Computed values

Hf3ZrO8 (I-42m), -1% biaxial strain in the (001) plane by r²SCAN → minimum optical phonon frequency ω_min at the Γ point (imaginary modes negative) 61.02 1/cm, ε_∞ (isotropic average) 4.809, orientationally averaged refractive index in the long-wavelength limit 2.193, optical anisotropy Δn (n_e − n_o) -0.094
TaZnAl2 (I-4m2) by SevenNet-l3i5 (machine-learned potential) → minimum optical phonon frequency ω_min at the Γ point (imaginary modes negative) 131.7 1/cm
HfZr4Ag (P4/mmm) by PET-OMat-S (machine-learned potential) → minimum optical phonon frequency ω_min at the Γ point (imaginary modes negative) 60.29 1/cm
NiAu5 (P2/m) by EAM (force field) → minimum optical phonon frequency ω_min at the Γ point (imaginary modes negative) 69.45 1/cm
AlScPt2Ga2 (P-3m1) by PET-MAD-S 1.6 (machine-learned potential) → minimum optical phonon frequency ω_min at the Γ point (imaginary modes negative) 39.65 1/cm
CS14 (R-3m), at 0.5 gigapascals by r2SCAN+D3(BJ) → minimum optical phonon frequency ω_min at the Γ point (imaginary modes negative) 35.21 1/cm
Sn2HfS6, sheet, on the lattice of Sn2PtS6 by MACE-MPA-0 (machine-learned potential) → minimum optical phonon frequency ω_min at the Γ point (imaginary modes negative) 36.96 1/cm
Al3N2As (I-4m2), +1.5% biaxial strain parallel to (001) by PET-OMAD-S (machine-learned potential) → minimum optical phonon frequency ω_min at the Γ point (imaginary modes negative) 144.7 1/cm
BiGaSeO6 (P312) by GGA-PBEsol → minimum optical phonon frequency ω_min at the Γ point (imaginary modes negative) 102.1 1/cm, ε_∞ (isotropic average) 5.664, orientationally averaged refractive index in the long-wavelength limit 2.380
Ti2CoN2 (I4/mmm) by MACE-MPA-0 (machine-learned potential) → minimum optical phonon frequency ω_min at the Γ point (imaginary modes negative) 150.4 1/cm
SrCaInN (Cmcm) by SevenNet-l3i5 (machine-learned potential) → minimum optical phonon frequency ω_min at the Γ point (imaginary modes negative) 25.43 1/cm
Sr3CaNi4O8 (Pm) by rigid-ion Morse (force field) → minimum optical phonon frequency ω_min at the Γ point (imaginary modes negative) 62.56 1/cm
Hf2ZrPd4Ge2Si2 (Immm) by PET-OMat-S (machine-learned potential) → minimum optical phonon frequency ω_min at the Γ point (imaginary modes negative) 73.24 1/cm
Ca2MgAsN (P4/mmm) by GGA-PBEsol → minimum optical phonon frequency ω_min at the Γ point (imaginary modes negative) 56.98 1/cm
Y4SnAsS2 (P2/m) by GGA-PBEsol → minimum optical phonon frequency ω_min at the Γ point (imaginary modes negative) 85.61 1/cm
InGaS3 (P63/mmc) by MACE-MPA-0 (machine-learned potential) → minimum optical phonon frequency ω_min at the Γ point (imaginary modes negative) -105.9 1/cm
CoPt6Ni5 (Cmmm) by EAM (force field) → minimum optical phonon frequency ω_min at the Γ point (imaginary modes negative) 70.50 1/cm
In3Al2P2Sb3 (R3m) by PET-OMat-S (machine-learned potential) → minimum optical phonon frequency ω_min at the Γ point (imaginary modes negative) 30.56 1/cm
LaFe2Si (P6_3/mmc) by PET-OMat-S (machine-learned potential) → minimum optical phonon frequency ω_min at the Γ point (imaginary modes negative) 47.83 1/cm
Zr2C3 (Cmcm) by PET-MAD-S 1.6 (machine-learned potential) → minimum optical phonon frequency ω_min at the Γ point (imaginary modes negative) -453.9 1/cm
SrNiSeO6 (P312) by GGA-PBEsol → minimum optical phonon frequency ω_min at the Γ point (imaginary modes negative) 125.4 1/cm
Sc5PAs4 (Immm) by PET-MAD-S 1.6 (machine-learned potential) → minimum optical phonon frequency ω_min at the Γ point (imaginary modes negative) 96.29 1/cm
AgSn2InTe4 (P2/m) by PET-OMAD-S (machine-learned potential) → minimum optical phonon frequency ω_min at the Γ point (imaginary modes negative) 30.50 1/cm
Pt3Ag2Cu2 (C2/m) by EAM (force field) → minimum optical phonon frequency ω_min at the Γ point (imaginary modes negative) 80.76 1/cm
ScTiFe2C (P4/mmm) by LDA → minimum optical phonon frequency ω_min at the Γ point (imaginary modes negative) 117.6 1/cm
CdAu2Ga (P6_3/mmc) by SevenNet-l3i5 (machine-learned potential) → minimum optical phonon frequency ω_min at the Γ point (imaginary modes negative) 31.69 1/cm
Zr2CuAu3 (P4mm) by MACE-MPA-0 (machine-learned potential) → minimum optical phonon frequency ω_min at the Γ point (imaginary modes negative) 60.60 1/cm
BaSrMg5Cu5 (Pmmm) by PET-OMat-S (machine-learned potential) → minimum optical phonon frequency ω_min at the Γ point (imaginary modes negative) 56.21 1/cm
MgZnS2 (P-4m2), +1.5% biaxial strain parallel to (001) by GGA-PBEsol → minimum optical phonon frequency ω_min at the Γ point (imaginary modes negative) 96.05 1/cm, ε_∞ (isotropic average) 5.028, orientationally averaged refractive index in the long-wavelength limit 2.242, optical anisotropy Δn (n_e − n_o) -0.050
LaYCo2CSi2 (Cm) by PET-OMat-S (machine-learned potential) → minimum optical phonon frequency ω_min at the Γ point (imaginary modes negative) 117.8 1/cm
MnFe2PtNi2 (P2/m) by PET-OMat-S (machine-learned potential) → minimum optical phonon frequency ω_min at the Γ point (imaginary modes negative) 78.32 1/cm
Ag2CdSiS3Te (Cm) by PET-MAD-S 1.6 (machine-learned potential) → minimum optical phonon frequency ω_min at the Γ point (imaginary modes negative) 40.41 1/cm